Computed values

At the r²SCAN shifted to the HSE06 gap level, InAl3P4 (P-43m) shows a static refractive index n(0) of 2.77, an electronic dielectric constant of 7.68, a n(589 nm) of 2.99, an energy at which direct absorption first reaches 1 per micrometre of 2.61 eV, a computed E_onset − Eg of 0.21 eV and an energy at which direct absorption first reaches 10 per micrometre of 3.75 eV.
According to r²SCAN, Sr2Zn3AlGe4 (P-4m2) has a real part of the relative permittivity at 633 nm of 12 and an ε2 at 633 nm of 18.
At the r²SCAN+rVV10 level, C11H17N5O (P-1) shows a V/N of 8.1 Å³/atom.
At the r²SCAN level, PuAsOSe2 (Pccm) shows a magnetization of 0.51 T and a Fermi-level spin polarization of 82 %.